Calculated properties

crystal & symmetry & case & functional & remark & result \\
\hline
ordered AlSe$_{0.5}$S$_{0.5}$ & - & 2D sheet & optB88-vdW & - & lowest optical phonon frequency at Γ (imaginary shown as negative) 78.11 1/cm \\
In$_{6}$PAs$_{3}$Sb$_{2}$ & Cm & - & PBEsol & - & lattice parameter along the a axis 5.868 Å; b 5.740 Å; lattice parameter c 17.36 Å; ρ 6.751 g/cc; average nearest-neighbour interatomic distance 2.732 Å; angle β between the conventional lattice vectors a and c 91.10 degrees \\
LaYGa2O6 & P4/mmm & at 3 GPa & HSE06@PBE & doubtful: the pseudopotential, basis or grid may have caused an error & theoretical energy gap 4.82 eV \\
GaAlBP3 & C2221 & - & revTPSS & - & m$_{h}$* (harmonic average over directions) 0.317 mₑ \\